Simulation summary

* bulk BAs (F-43m) in which Mg substitutes for 3.12% of the B (N_Mg = 1.1×10²¹ cm⁻³), neutral dopants on a regular lattice, r2SCAN cell of the dopant-free crystal, SOC off: DFT-r2SCAN (remark: not checked against measurements) distance of EF below the VB edge (undoped host, equal number of holes, jellium countercharge) 0.390 eV